First-principles data

| Compound | Symmetry | Functional | Mean ACBN0 U_p of the most electronegative anion [eV] |
|---|---|---|---|
| Ta2FeMnBa4O12 | P4_2/mmc | PBEsol with ACBN0's U's | 6.4 |